Computed values

Crystal	Symmetry	Case	Functional	Remark	Result
substitutional P atom in the top layer of Ir(100)	-	optimized geometry has P off its nominal site	rev-vdW-DF2	this method missed its lab check on pure metals; the real surface reconstructs, unlike this one	substitution energy (P taken from gaseous PH3 minus 3/2 H2, Ir returned to solid Ir) -1.97 eV; segregation energy (from the like site 3.8 Å deep, negative if this site is favored) -3.10 eV
gaseous NbO⁻	-	triplet, anion of: niobium monoxide	ωB97X-D3(BJ)	-	Hirshfeld charge on the Nb atom -0.48 e; Hirshfeld charge on the O atom -0.52 e; Hirshfeld spin population on the Nb atom 2.04; Hirshfeld spin population on the O atom -0.04
P at the symmetric (20-21)[1-210] tilt GB in Ru (hcp)	-	Ru-site substitution, solute areal density 4.18 nm⁻²	LAK + Landauer transport	the same calculation in r2SCAN missed its lab check on pure metals' clean boundaries; may not be converged	specific resistance added to the clean boundary's 0.232 fΩ m²; specific resistance 0.698 fΩ m²; mean electron reflection probability 51.2 %; Landauer conductance per area 0.7337 ×10¹⁵ S/m²
α-quartz SiO<sub>2</sub>	P3<sub>2</sub>21, trigonal	(Sn<sub>Si</sub> + V<sub>O</sub>) complex, charge +1, spin 1/2, about C1 symmetry, nucleus: O with 1 Si at 1.60 Å and 1 Sn at 1.95 Å, 1.95 Å from the atom with the most spin	HSE06	this charge is never the stable one	principal ¹⁷O hyperfine value (smallest in size) -2.50 MHz; principal ¹⁷O hyperfine value (middle in size) -2.76 MHz; principal ¹⁷O hyperfine value (largest in size) -67.6 MHz; core-polarization part of the isotropic ¹⁷O hyperfine coupling 17.7 MHz
amorphous 1:1:4 indium-gallium-zinc oxide	-	O atom (bonded to 2 In, 1 Ga and 1 Zn; 2.98 Å from the defect) at an O vacancy holding one H (charge +1; as H on metal; the missing O was bonded to 1 In and 3 Zn; nearest metals Zn at 1.9 Å, Zn at 1.9 Å, Zn at 1.9 Å, In at 2.4 Å and Zn at 3.4 Å)	r²SCAN	such values missed their lab check; a learned potential made the glass	quadrupole coupling C_Q of ¹⁷O 2.14 MHz; field-gradient asymmetry η 0.86
amorphous InGaZnO4	-	Ga atom (bonded to 5 O; 3.60 Å from the defect) at an O vacancy (charge 0; the missing O was bonded to 1 In, 1 Ga and 2 Zn; nearest metals Ga at 1.5 Å, Zn at 1.7 Å, In at 2.3 Å, Zn at 2.6 Å and Zn at 3.3 Å)	LAK on r2SCAN geometries	such values missed their lab check; a learned potential made the glass	quadrupole coupling C_Q of ⁷¹Ga 15.4 MHz
CH<sub>2</sub>CHC adsorbed on the Si-precovered (15.4 nm⁻²), Co/Si-terminated (100) surface of CoSi	-	slab area 1.17 × 10⁻¹⁴ cm² per cell	RPBE//rev-vdW-DF2	the same calculation in rev-vdW-DF2 missed its lab check on clean surfaces	formation energy (against CH4(g) and H2(g)) 3.75 eV; change in adsorption energy from the clean surface (positive if weaker) -0.56 eV
amorphous Al<sub>2</sub>O<sub>3</sub> with 7.2 F atoms/nm²	-	Cl atom (bonded to Ta, and to Al of the surface; Cl-Ta 2.62 Å, Cl-surface Al 2.19 Å) of intact adsorbed TaCl5, at a coverage of 0.90/nm²	PBEsol ΔSCF on r2SCAN+rVV10 geometries	its lab check passed, but had no case like this; one small patch, and a learned potential made the glass; the surface is metastable, as it has a lower form; a bond of the surface opens	core-level Cl 2p3/2 binding energy (from the vacuum level of the adsorbate-free surface, calibrated to one measured line) 205.97 eV
bare W(110) slab	-	O atom (bonded to C, and to 2 W of the surface; one of 2 alike) of intact adsorbed Mo(CO)6, at a coverage of 0.88/nm²	r2SCAN+rVV10	at best metastable, as a reacted form is lower	bond length O-C 1.37 Å; shortest bond length O-W (to the surface) 2.13 Å; longest bond length O-W (to the surface) 2.25 Å; height above the adsorbate-free surface's top heavy atom 1.7 Å
cleavage of iodine from surface-bound SiI<sub>3</sub>, with SiI<sub>2</sub> and I both staying adsorbed, on NbSi<sub>2</sub>(10-12) terminated by silicon	-	-	harmonic transition-state theory on RPBE//rev-vdW-DF2	the surface itself rearranges	log10 of the backward rate constant in s⁻¹ (300 °C, per site at unit coverages) 7.1
amorphous In-Ga-Zn oxide (In:Ga:Zn = 1:3:2)	-	O atom (bonded to 3 Ga at 1.85 to 1.86 Å), defect-free, quenched sample 7	r²SCAN	such values missed their lab check; a learned potential made the glass	quadrupole coupling C_Q of ¹⁷O 5.54 MHz; field-gradient asymmetry η 0.14
cubic Cu	Fm-3m, cubic	solute element Ru at the (111)-oriented free surface, surface: unreconstructed (557), step type: A, terrace width: 12.4 Å, step length per Ru: 7.6 Å, site: step-attached adatom	PBEsol	-	height above the unrelaxed step edge -0.13 Å; offset from the unrelaxed step edge towards the lower terrace 2.05 Å; shortest Ru-Cu distance 2.43 Å
molybdenite (MoS<sub>2</sub>)	P6<sub>3</sub>/mmc, hexagonal	(C<sub>S</sub> + H<sub>i</sub>) complex, 2H polytype, at the measured lattice, charge -1, C3v symmetry, local vibrational mode: the highest of 5, mainly a stretch of C-H	HSE06	-	harmonic wavenumber 3131 cm-1
gas-phase reaction CrF3 → CrF2 + F	-	-	PBE0-D3(BJ)	-	bond dissociation enthalpy at 298 K 442.4 kJ/mol; reaction entropy at 298 K and 1 bar 137 J/(mol K)
the reaction Ni(tmeda)* → Ni* + tmeda* on Ni(111)	-	tmeda: tetramethylethylenediamine	rev-vdW-DF2	this method missed its lab check; DFT didn't follow the whole path	activation barrier from the adsorbed reactant 1.61 eV
SiO2 on the polar faces of 4H-SiC	-	Si atom (bonded to 3 C at 1.88 to 1.89 Å and 1 Si at 2.15 Å; bonded to the added Si; 5.7 Å into the 4H-SiC from the interface at the Si face (0001) of 4H-SiC) at Si on C's site (charge 0; 6.4 Å into the 4H-SiC from the interface at the Si face (0001) of 4H-SiC) in a stack	HSE06 ΔSCF	atoms' shifts narrowly missed their lab check; one small model of the interface; the frozen core made Si's shifts 12% too large in test molecules	core-level Si 2p binding-energy shift (relative to the same atom without the defect) -0.74 eV
monoclinic Ga<sub>2</sub>O<sub>3</sub>	-	Hg<sub>Ga</sub>, Ga site, CN = 6 (O), d<sub>avg</sub> = 2.00 Å, M = 2 μB (q = +1), 1 μB (q = 0)	HISS	such values missed their lab check	relaxation energy (charge +1, from the geometry of charge 0) 0.90 eV; Huang Rhys factor (charge +1, from the geometry of charge 0) 21; effective phonon energy (charge +1, along the +1/0 configuration coordinate) 35 meV; relaxation energy (charge 0, from the geometry of charge +1) 0.96 eV; Huang Rhys factor (charge 0, from the geometry of charge +1) 23; effective phonon energy (charge 0, along the +1/0 configuration coordinate) 35 meV
ZB InP	-	Ge<sub>P</sub>	r2SCAN+rVV10	-	Bader charge of the Ge atom (defect charge 0) -0.53 e; Bader charge of the Ge atom (defect charge -1) -0.60 e
gas-phase reaction HfCpCl3 + Si(CH3)(OSiH3)3 → Hf(CH3)CpCl2 + SiCl(OSiH3)3	-	second reactant: a molecular model of a methyl; surface modeled: a low-k organosilicate	transition-state theory with Eckart tunneling on PBE0-D3(BJ)//ωB97X-D3(BJ)	not checked against measurements; another of the model's groups binds in the highest saddle, which may lie too low	log10 of the rate constant in cm³ molecule⁻¹ s⁻¹ (100 °C, high-pressure limit) -41.0; log10 of the rate constant in cm³ molecule⁻¹ s⁻¹ (200 °C, high-pressure limit) -36.2; log10 of the rate constant in cm³ molecule⁻¹ s⁻¹ (300 °C, high-pressure limit) -33.0; log10 of the rate constant in cm³ molecule⁻¹ s⁻¹ (400 °C, high-pressure limit) -30.7
β-Si<sub>3</sub>N<sub>4</sub>	-	Ir<sub>i</sub>, lowest-energy configuration for each charge state	r²SCAN	the supercell may bias an open shell's anisotropy; not checked against measurements	slope of the formation energy with tensile biaxial strain in the (001) plane (charge 0) -84 meV/%; slope of the formation energy with tensile strain under uniaxial stress along [100] (charge 0, minimum over orientations) -31 meV/%; slope of the formation energy with tensile strain under uniaxial stress along [100] (charge 0, maximum over orientations) -12 meV/%
gas-phase EI fragmentation pathway CF<sub>3</sub>CH<sub>2</sub>I + e⁻ → CF<sub>3</sub>CH<sub>2</sub> + I⁺ + 2e⁻	-	parent molecule: 1,1,1-trifluoro-2-iodoethane	CCSD(T)//ωB97X-D3(BJ)	-	thermochemical threshold energy at 0 K 12.54 eV
intermediate in the aqueous cleavage of the Si-C bond of SiF3-CH3 (a cluster model of a low-k organosilicate) by F⁻	-	no further explicit waters, etchant at 1 mol/L, associative path; at this point: adduct	B3LYP-D4/C-PCM	-	Si-C distance (bond to the leaving group) 1.865 Å
bilayer α-In<sub>2</sub>Se<sub>3</sub> with AcBbA BcCaB stacking (tetrahedral sides facing each other)	-	out-of-plane pressure of 1 GPa, stacking labeled bottom to top, anions in uppercase	HSE06 on r2SCAN+rVV10 geometries	not checked against measurements; a layer's own planes slip at some shifts, so it may keep its form only by symmetry	computed band gap 1.28 eV
CH<sub>3</sub>C(N)NCH(CH<sub>2</sub>)CH<sub>2</sub>* dissociation to CH<sub>3</sub>C(N)NCH(CH)CH<sub>2</sub>* + H* on the CoAl(110) surface exposing both Al and Co	-	-	RPBE//rev-vdW-DF2	-	activation barrier from the adsorbed reactant 0.52 eV
wurtzite GaN	P63mc	Mg on Ga's site, charge 0, spin 1/2, about C1 symmetry, nucleus: N with 4 Ga at 1.94 to 1.96 Å, 3.13 Å from the atom with the most spin, mean of 2 alike	DD-PBE0 on HSE06 geometries	may not be the lowest state of this charge; the cell is far too small for this state	isotropic ¹⁴N hyperfine coupling a 0.41 MHz; axial ¹⁴N hyperfine coupling b (A∥ = a + 2b) 1.45 MHz; quadrupole coupling eQVzz/h of ¹⁴N 0.06 MHz; net spin on the atom (in its Voronoi cell) 0.025 electrons
the gas-phase reaction Si(nPr)(OMe)3 → Si(OMe)3 + nPr	-	-	ωB97M-V//PBE0-D3(BJ)	-	bond dissociation enthalpy at 298 K 399.7 kJ/mol; Gibbs energy of reaction at 298 K and 1 bar 341 kJ/mol; Gibbs energy of reaction at 500 K and 1 bar 299 kJ/mol; Gibbs energy of reaction at 700 K and 1 bar 258 kJ/mol
Ni-doped m-ZrO<sub>2</sub> (P21/c), 6.25 cat% Ni, with 3.12% compensating O vacancies	-	zero pressure, one Zr<sub>30</sub>Ni<sub>2</sub>O<sub>62</sub> SQS	r2SCAN+rVV10	-	mean Born effective charge of Ni 2.10 e; mean Born effective charge of Zr 5.25 e; mean Born effective charge of O -2.61 e
a 6-atom Pt cluster on bare β-Mo2N(001)	-	lowest form found, unreacted with the surface	PBEsol	the same calculation in r2SCAN+rVV10 missed its lab check; the program warned about an electronic state	binding energy per atom against free atoms (positive if bound) 6.38 eV
amorphous 2:2:1 indium-gallium-zinc oxide	-	H atom (of a hydroxyl; nearest O at 0.977 and 2.03 Å; its O has Zn at 2.09 Å (which has 4 O), In at 2.16 Å (6 O), Zn at 2.18 Å (6 O)) at interstitial H (charge +1; as a hydroxyl; nearest metals Zn at 2.4 Å, Zn at 2.6 Å, In at 2.7 Å, In at 2.7 Å and In at 2.8 Å)	r²SCAN	such values missed their lab check, which had only other elements; a learned potential made the glass	quadrupole coupling C_Q of ²H 0.261 MHz; field-gradient asymmetry η 0.04
the gas-phase dissociative ionization e⁻ + TiCl2(NH3) → TiCl(NH3) + Cl⁺ + 2 e⁻	-	-	B2GP-PLYP-D3(BJ)//ωB97X-D3(BJ)	not checked against measurements; a ground state's spin is unsure	thermochemical threshold energy at 0 K 18.09 eV
orthorhombic Sr<sub>3</sub>Tl<sub>5</sub>	Cmcm, orthorhombic	relaxed using the r2SCAN functional, b the shortest axis and c the longest	LAK + Boltzmann transport with a constant mean free path	the same calculation in r2SCAN missed its lab check	apparent carrier density from the size of the mean Hall coefficient at 295 K 1.89 ×10²² cm⁻³; Hall mobility at 295 K per nm of mean free path 1.08 cm²/(V s)
Si dangling bond (backed by two N and one O) with As in place of the Si near the interface of SiO2 on Si3N4	-	d<sub>int</sub> = 0.7 Å (in a-Si<sub>3</sub>N<sub>4</sub>, from interface #2)	HSE06	one site in one model	net spin moment (charge state 0) 0.00 μB; length of the As atom's shortest bond, to O (charge state 0) 1.798 Å; intrinsic atomic orbital (IAO) charge of the As atom (charge state 0) 1.13 e